In₃Sc₂YN₆ (Pmmm), P_N (next to 2 In and 4 Sc), 1 in every 12 substituted by r2SCAN+D3(BJ) → substitution energy 2.3 eV
W₄STe₇ (P3m1), As_Te (site 1 of 7), 1 in every 28 substituted by r2SCAN meta-GGA (remark: doubtful: it includes the strain energy of another functional's geometry) → substitution energy 0.6 eV
Sb₈Te₃ (C2/m), S_Te (6-fold site), 1 in every 9 substituted by r2SCAN+D3(BJ) → substitution energy -0.1 eV
Al₇Rh₂Ru₅ (P2/m), Cu_Ru (site 2 of 3), 1 in every 10 substituted by PET-MAD-S 1.6 (machine-learned potential) → substitution energy 0.1 eV
pyrochlore Sn₂La₂O₇, Cd_Sn, 1 in every 8 substituted by vdW-DF-C09 (remark: doubtful: it includes the strain energy of another functional's geometry) → substitution energy 4.7 eV
Y₄C₅ (Pbam), Zr_Y (5-fold site), 1 in every 16 substituted by HSE06 hybrid DFT → substitution energy -0.6 eV
Mo₂Nb₂C₃ (C2/m), Sc_Nb, 1 in every 8 substituted by HSE06 hybrid DFT → substitution energy -0.8 eV
NbZr₂Se₆, I_Se (next to 1 Nb and 2 Zr) in a sheet, 1 in every 18 substituted by MS0 (remark: doubtful: it includes the strain energy of another functional's geometry) → substitution energy 0.3 eV
Mo₂MgSi₂ (P4/mbm), Ta_Mo, 1 in every 12 substituted by r2SCAN+SOC → substitution energy 0.1 eV
MgC₂ (P4₂/mnm), Se_Mg, 1 in every 16 substituted by r2SCAN meta-GGA → substitution energy 5.3 eV
Cu₂Co₃RuTi₆ (P4mm), Ag_Ru, 1 in every 4 substituted by PET-OMat-S (machine-learned potential) → substitution energy 2.2 eV
MgAl2O4 (Cmcm), Ni substituting for Al, 1 in 20 by GGA-PBEsol → substitution energy 5.9 eV
Y₈Sb₃PTe₄ (R-3m), Bi_Sb, 1 in every 6 substituted by r2SCAN meta-GGA → substitution energy 0.7 eV
Mg₆SiO₈ (Fm-3m), Au_Mg, 1 in every 12 substituted by SevenNet-0 (machine-learned potential) → substitution energy 7.0 eV
Ba2VN3 (Cmce), P substituting for N (site 2 of 3), 1 in 12 by r2SCAN meta-GGA → substitution energy 0.7 eV
orthorhombic MgSiO₃ perovskite, H_O (4-fold site), 1 in every 24 substituted by DFT-LDA (remark: doubtful: it includes the strain energy of another functional's geometry) → substitution energy 7.5 eV
AlGa₆La (P4/mmm), Hg_Ga (next to 2 Al and 3 Ga), 1 in every 24 substituted by SOGGA (remark: doubtful: it includes the strain energy of another functional's geometry) → substitution energy 0.2 eV
naquite (FeSi), Zn_Fe, 1 in every 16 substituted by r2SCAN+rVV10 → substitution energy 1.4 eV
ZnBeGe₂As₄ (I-42m), Te_As, 1 in every 16 substituted by SevenNet-l3i5 (machine-learned potential) → substitution energy 0.1 eV
Zn₂Hg₃Te₅ (Cm), Bi_Te (site 4 of 5), 1 in every 15 substituted by r2SCAN+D3(BJ) → substitution energy 1.6 eV
PtTiSi (Pnma), Zr_Ti, 1 in every 8 substituted by AM05 (remark: doubtful: it includes the strain energy of another functional's geometry) → substitution energy -0.3 eV
In₅PtY₃ (P31m), Ge_In (9-fold site), 1 in every 15 substituted by GGA-PBEsol → substitution energy -0.4 eV
Pd5Al3 (Pbam), Sn substituting for Pd (next to 6 Al and 7 Pd), 1 in 20 by r2SCAN meta-GGA → substitution energy 2.2 eV
GaIn₃S₄Te₂ (Cm), As_S (site 4 of 4), 1 in every 12 substituted by r2SCAN meta-GGA → substitution energy 1.6 eV